First-principles data

monoclinic hafnium(IV) oxide, (In_Hf–Nb_Hf) defect complex, charge +1, spin 1/2, about C1 symmetry, nucleus: Hf with 7 O at 2.04 to 2.20 Å, 2.14 Å from the atom with the most spin by PBEsol on HSE06 geometries (remark: the isotropic part lacks core polarization) → ¹⁷⁷Hf Fermi contact hyperfine interaction -13.0 MHz, ¹⁷⁷Hf anisotropic hyperfine parameter b (A∥ = a + 2b) -0.39 MHz
HfZrO4 (hafnium zirconate) in Pc, (C_O–Si_Hf) defect complex, polar orthorhombic phase, Hf and Zr in alternate (001) planes, charge -1, spin 1/2, on the O site with 2 Hf and 2 Zr at a mean 2.19 Å, about C1 symmetry, nucleus: Hf with 6 O at 2.04 to 2.36 Å and 1 C at 2.35 Å, 2.35 Å from the atom with the most spin by DD-PBE0 on HSE06 geometries (remark: this charge is never the stable one; the isotropic part lacks core polarization) → ¹⁷⁷Hf Fermi contact hyperfine interaction 66.3 MHz, ¹⁷⁷Hf anisotropic hyperfine parameter b (A∥ = a + 2b) 9.50 MHz